DFT results

orthorhombic perovskite HoGaO3 by harmonic phonons in HSE06 (as a correction to r2SCAN's) -> HSE06-calculated single-axis √⟨u²⟩ of O at T = 298 K 0.072 angstrom, HSE06 oxygen phonon band center 442 cm⁻¹